DFT results

Q: What does RPBE give for an isolated Ni adatom on Co(0001) under 1.5% biaxial tensile strain?
A: The distance to the nearest Co atom (at the easiest hop's saddle) is 2.27 Å, the height above the clean surface's outermost atom (at the easiest hop's saddle) is 1.78 Å, the Bader charge (at the easiest hop's saddle) is -0.06 e and the magnitude of its Hirshfeld spin moment (at the easiest hop's saddle) is 0.96 μB.

Task: estimate the r²SCAN+rVV10 result for a single Ta adatom on bare CoSi2(111), ending in a Si-Co-Si trilayer.
Answer: distance to the nearest Co atom (at the easiest hop's saddle) 2.17 Å, height above the clean surface's outermost atom (at the easiest hop's saddle) 1.30 Å, Bader charge (at the easiest hop's saddle) 0.79 e and magnitude of its Hirshfeld spin moment (at the easiest hop's saddle) 0.66 μB